When CHfRu3 [Pm-3m] (-0.8% (110) biaxial strain) is calculated with PBEsol, the electronic density of states near the Fermi level (within about 0.2 eV) is 0.277 states/eV per atom, the E(ε) − E(0) is 3.216 meV/atom and the direction-averaged in-plane stress σip (positive for tension) is -4.788 GPa.